Simulation summary

formula  system  method  remark  result
reaction N(CH3)2* → CH3NCH2* + H* on Si-terminated ZrSi2(021) (axes c < a < b)  -  harmonic transition-state theory on r2SCAN+rVV10//rev-vdW-DF2  the same calculation in rev-vdW-DF2 missed its lab check on barriers  log10 of the forward rate constant in s⁻¹ at 200 °C 0.0; log10 of the forward rate constant in s⁻¹ at 300 °C 2.3; log10 of the forward rate constant in s⁻¹ at 400 °C 3.9; log10(k_rev/s⁻¹) at 300 °C, per site at unit coverages 3.4
reactant complex of the gas-phase reaction Hf(CH3O)(MeCp)2(CH3) + B(OH)(OSiH3)2 → Hf(OB(OSiH3)2)(MeCp)2(CH3) + CH3OH  singlet; second reactant: a molecular model of boron's hydroxyl; surface modeled: silica  ωB97X-D3(BJ)  -  hydrogen–oxygen distance for the bond that the reaction forms 1.73 Å; Mayer bond order for the hydrogen–oxygen bond established in the course of the reaction 0.10